First-principles data

formula & case & functional & remark & quadrupole coupling C_Q of ¹⁷O [MHz] & field-gradient asymmetry η \\
\hline
amorphous InGaZnO4 & O atom (bonded to 1 In, 1 Ga and 2 Zn; 2.83 Å from the defect) at an O vacancy holding two H (charge +2; as one H on metal and a hydroxyl; the missing O was bonded to 3 In and 1 Zn; nearest metals In at 2.0 Å, In at 2.3 Å, In at 2.4 Å, Zn at 2.4 Å and Zn at 3.0 Å) & r²SCAN & such values missed their lab check; a learned potential made the glass & 4.09 & 0.29 \\